First-principles data

With DFT (r2SCAN), we obtain for the ytterbium nickel zinc silicide YbNiZnSi₂ (I4̄m2, #119) a phonon-limited resistivity at 300 K along the best direction in r2SCAN of 9.62 μΩ cm, a ratio of the highest to the lowest resistivity by direction in r2SCAN of 1.17, a phonon-limited resistivity at 77 K by Ziman's formula in r2SCAN of 1.51 μΩ cm, a rise of the phonon-limited resistivity with temperature at 300 K in r2SCAN of 0.38 % per K, a Drude lifetime of the electrons at 300 K of 26.7 fs and a plasma energy in r2SCAN of 4.15 eV.

With DFT (r2SCAN), we obtain for the Ti-Zn-Al compound Ti₂ZnAl₃ (Cmmm, #65) a phonon-limited resistivity at 300 K along the best direction in r2SCAN of 12.53 μΩ cm.